| compound | space group | functional | CIELAB lightness L* | color coordinate a* | CIE 1976 b* coordinate | metric chroma C*ab |
|---|---|---|---|---|---|---|
| Mg5Rh4Pd | P4/mmm | r2SCAN | 81 | 1 | 5 | 5 |
| CaYMgIn | No. 216 | r2SCAN | 79 | 3 | -2 | 4 |
| YRh6Ge4 | P-6m2 | r2SCAN | 76 | 2 | 0.00 | 2 |
| Zr₄CoSi | No. 124 | r2SCAN | 79 | 1 | 2 | 3 |
| Sr2Sn2N | P21/m | r²SCAN+rVV10 | 68 | 1 | -3 | 4 |
| Sc₂VC₃ | No. 55 | r2SCAN | 68 | 1 | 2 | 3 |
| La₃Au₂Sn₂ | No. 12 | r2SCAN | 73 | 1 | 4 | 4 |
| Rh₂SbTe₂ | No. 194 | r²SCAN+rVV10 | 77 | 2 | 5 | 6 |
| Zr3N | Cmme | r2SCAN | 80 | 0.00 | 2 | 2 |
| Ca2Pt3Ga4Si | P-4m2 | r2SCAN | 82 | -3 | 6 | 7 |
| ZrTi2Co | Pnma | r2SCAN | 81 | -1 | 2 | 2 |
| Cu4Au3Zn4 | Immm | r2SCAN | 85 | 0.00 | 8 | 8 |
| Ca2Rh4GeAs3 | P-4m2 | r2SCAN | 77 | 4 | 9 | 10 |
| Ca₂Pd₄AlGe₃ | No. 115 | r2SCAN | 86 | -5 | 12 | 13 |
| VCoPdPt | No. 119 | r2SCAN | 83 | 0.00 | 2 | 2 |
| CaPd₂Al₃ | No. 191 | r2SCAN | 76 | 1 | 7 | 7 |
| Ba2Zn3Si | Fmmm | r2SCAN | 75 | 3 | 14 | 14 |
| Pt₇AlSi₂ | No. 139 | r2SCAN | 81 | -1 | 1 | 2 |
| Ca₃Zn₄Ge₄ | No. 71 | r2SCAN | 79 | 0.00 | -4 | 4 |
| Ba₃Au₂In | No. 123 | r2SCAN | 76 | -2 | 5 | 6 |
| HfTaB3 | Cmcm | r2SCAN | 77 | 0.00 | 2 | 2 |
| La4NiIr3 | Pmm2 | r2SCAN | 81 | -1 | 1 | 2 |
| TlPdTe | C2/m | r²SCAN+rVV10 | 77 | -2 | 0.00 | 2 |
| Nb₁₂PtSn₃ | No. 47 | r2SCAN | 82 | 0.00 | 4 | 4 |
| La₄CoRu₃Si₄ | No. 115 | r2SCAN | 74 | -3 | 5 | 6 |
| YMnIr | No. 74 | r2SCAN | 77 | 3 | 3 | 5 |
| Au₃In₂Ga | No. 15 | r2SCAN | 93 | 0.00 | 1 | 1 |
| Nb₄SiSb₂ | No. 140 | r2SCAN | 78 | -2 | 4 | 4 |
| Mg₈Ga₂Si | No. 12 | r2SCAN | 88 | -1 | -3 | 3 |
| BaIn | No. 51 | r2SCAN | 79 | -2 | -2 | 3 |
| Ca₃PdZn₃ | No. 12 | r2SCAN | 84 | 1 | 2 | 3 |
| Ba₃GaAlSi₂ | No. 44 | r2SCAN | 69 | 2 | -4 | 5 |